Q: What does r2SCAN+rVV10 give for Hg3Tl4O2 (C2/m)?
A: The first-neighbor distance r(Tl–O) is 2.25 angstrom and the first-neighbor distance r(Hg–Tl) is 3.22 angstrom.

Task: estimate the r2SCAN+rVV10 result for KLaIn2Br6 (No. 146).
Answer: first-neighbor distance r(La–Br) 2.93 angstrom, first-neighbor distance r(K–Br) 3.17 angstrom and first-neighbor distance r(In–Br) 3.20 angstrom

Q: What does r2SCAN+rVV10 give for C10H8I4N2Pd (No. 14)?
A: The first-neighbor distance r(H–C) is 1.08 angstrom, the first-neighbor distance r(N–C) is 1.34 angstrom, the C–C nearest-neighbor distance is 1.38 angstrom, the first-neighbor distance r(N–Pd) is 2.02 angstrom, the first-neighbor distance r(C–I) is 2.10 angstrom and the first-neighbor distance r(Pd–I) is 2.62 angstrom.

Task: estimate the DFT-r2SCAN result for Pd14CuSb (No. 38).
Answer: first-neighbor distance r(Pd–Cu) 2.70 angstrom, first-neighbor distance r(Pd–Sb) 2.70 angstrom and Pd–Pd nearest-neighbor distance 2.73 angstrom

Task: estimate the DFT-r2SCAN result for Ti2WAl (No. 225).
Answer: first-neighbor distance r(Ti–Al) 2.74 angstrom and first-neighbor distance r(Ti–W) 2.74 angstrom

Task: estimate the r2SCAN+U result for CuCo2O4 (No. 74).
Answer: first-neighbor distance r(Co–O) 1.91 angstrom and first-neighbor distance r(Cu–O) 1.97 angstrom

Task: estimate the DFT-r2SCAN result for Pd8Pt2Sb (No. 12).
Answer: Pd–Pd nearest-neighbor distance 2.76 angstrom, first-neighbor distance r(Pd–Pt) 2.76 angstrom and first-neighbor distance r(Pd–Sb) 2.77 angstrom

Q: What does DFT-r2SCAN give for Sr2Al3Si (No. 166)?
A: The Al–Al nearest-neighbor distance is 2.83 angstrom, the first-neighbor distance r(Al–Si) is 2.92 angstrom and the first-neighbor distance r(Sr–Si) is 3.32 angstrom.

Task: estimate the DFT-r2SCAN result for Hf2TaSn (No. 123).
Answer: first-neighbor distance r(Hf–Ta) 2.97 angstrom and first-neighbor distance r(Hf–Sn) 3.03 angstrom

Task: estimate the DFT-r2SCAN result for In6SnBi (No. 123).
Answer: In–In nearest-neighbor distance 3.29 angstrom, first-neighbor distance r(In–Sn) 3.29 angstrom and first-neighbor distance r(In–Bi) 3.37 angstrom

Q: What does r2SCAN+rVV10 give for VTc2O9 (No. 36)?
A: The first-neighbor distance r(V–O) is 1.56 angstrom and the first-neighbor distance r(Tc–O) is 1.68 angstrom.

Q: What does r2SCAN+U+rVV10 give for Mg5VI12 (No. 12)?
A: The first-neighbor distance r(V–I) is 2.87 angstrom and the first-neighbor distance r(Mg–I) is 2.92 angstrom.

Task: estimate the DFT-r2SCAN result for CePdCd (P-62m).
Answer: first-neighbor distance r(Pd–Cd) 2.79 angstrom and first-neighbor distance r(Ce–Pd) 3.09 angstrom

Q: What does DFT-r2SCAN give for Cu4ZnGe (No. 63)?
A: The Cu–Cu nearest-neighbor distance is 2.46 angstrom, the first-neighbor distance r(Cu–Zn) is 2.48 angstrom and the first-neighbor distance r(Cu–Ge) is 2.50 angstrom.

Task: estimate the DFT-r2SCAN result for Ba2Zn3In4Al (No. 115).
Answer: first-neighbor distance r(Zn–In) 2.74 angstrom, first-neighbor distance r(In–Al) 2.80 angstrom and first-neighbor distance r(Ba–In) 3.57 angstrom

Q: What does DFT-r2SCAN give for ordered LaMg0.75Zn0.25 (No. 123)?
A: The first-neighbor distance r(La–Zn) is 3.25 angstrom and the first-neighbor distance r(La–Mg) is 3.42 angstrom.

Q: What does r2SCAN+rVV10 give for Tl2CaCeS4 (No. 10)?
A: The first-neighbor distance r(Ce–S) is 2.69 angstrom, the first-neighbor distance r(Ca–S) is 2.83 angstrom and the first-neighbor distance r(Tl–S) is 3.15 angstrom.

Q: What does DFT-r2SCAN give for ordered Cs1.5K0.5RuO4 (No. 164)?
A: The first-neighbor distance r(Ru–O) is 1.75 angstrom, the first-neighbor distance r(K–O) is 2.68 angstrom and the first-neighbor distance r(Cs–O) is 2.91 angstrom.

Q: What does DFT-r2SCAN give for MnCuAu2 (No. 225)?
A: The first-neighbor distance r(Cu–Au) is 2.72 angstrom and the first-neighbor distance r(Mn–Au) is 2.72 angstrom.

Task: estimate the r2SCAN+rVV10 result for CsHg2Br5 (P21/m).
Answer: first-neighbor distance r(Hg–Br) 2.46 angstrom and first-neighbor distance r(Cs–Br) 3.70 angstrom

Q: What does DFT-r2SCAN give for Rh7IrPt4 (No. 164)?
A: The Rh–Rh nearest-neighbor distance is 2.65 angstrom, the first-neighbor distance r(Rh–Ir) is 2.67 angstrom and the Pt–Pt nearest-neighbor distance is 2.72 angstrom.

Q: What does DFT-r2SCAN give for ordered FeSb0.5As1.5 (No. 6)?
A: The first-neighbor distance r(Fe–As) is 2.31 angstrom and the first-neighbor distance r(Fe–Sb) is 2.50 angstrom.

Q: What does DFT-r2SCAN give for Pd8AlGe2 (No. 12)?
A: The first-neighbor distance r(Pd–Ge) is 2.44 angstrom and the first-neighbor distance r(Pd–Al) is 2.54 angstrom.

Q: What does r2SCAN+rVV10 give for La5Sn2Te2 (No. 64)?
A: The Sn–Sn nearest-neighbor distance is 3.08 angstrom, the first-neighbor distance r(La–Sn) is 3.27 angstrom and the first-neighbor distance r(La–Te) is 3.29 angstrom.

Q: What does DFT-r2SCAN give for Ca5Al3 (No. 140)?
A: The Al–Al nearest-neighbor distance is 2.55 angstrom and the first-neighbor distance r(Ca–Al) is 3.23 angstrom.

Task: estimate the r2SCAN+U result for Pu2Br3F (No. 12).
Answer: first-neighbor distance r(Pu–F) 2.49 angstrom and first-neighbor distance r(Pu–Br) 3.06 angstrom

Q: What does r2SCAN+rVV10 give for C5H9CuNO5 (No. 2)?
A: The first-neighbor distance r(H–C) is 1.09 angstrom, the first-neighbor distance r(C–O) is 1.25 angstrom, the first-neighbor distance r(N–C) is 1.33 angstrom and the first-neighbor distance r(Cu–O) is 1.97 angstrom.

Q: What does DFT-r2SCAN give for ScAu2Ga (No. 194)?
A: The first-neighbor distance r(Au–Ga) is 2.67 angstrom and the first-neighbor distance r(Sc–Au) is 2.91 angstrom.

Task: estimate the r2SCAN+rVV10 result for Fr4RhO4 (No. 12).
Answer: first-neighbor distance r(Rh–O) 1.91 angstrom and first-neighbor distance r(Fr–O) 2.96 angstrom

Task: estimate the DFT-r2SCAN result for ordered Zr0.5Ti0.5RhSb (No. 6).
Answer: first-neighbor distance r(Rh–Sb) 2.62 angstrom, first-neighbor distance r(Ti–Rh) 2.62 angstrom and first-neighbor distance r(Zr–Rh) 2.69 angstrom

Q: What does DFT-r2SCAN give for Ba6IrPtAg2 (No. 146)?
A: The first-neighbor distance r(Ba–Ir) is 3.04 angstrom, the first-neighbor distance r(Ba–Pt) is 3.14 angstrom and the first-neighbor distance r(Ba–Ag) is 3.38 angstrom.

Task: estimate the r2SCAN+rVV10 result for CaBrCl (No. 156).
Answer: first-neighbor distance r(Ca–Cl) 2.75 angstrom and first-neighbor distance r(Ca–Br) 2.89 angstrom